DFT results

Compound; Theory; Remark; Energy of the proposed path's top above the separately adsorbed reactants [eV]
HCl* + O* -> OH* + Cl* step on the W(110) slab; r²SCAN+rVV10//rev-vdW-DF2; "the same calculation in rev-vdW-DF2 missed its lab check; no saddle, as the path falls straight to the products; the top lies below the separated reactants or products"; -0.16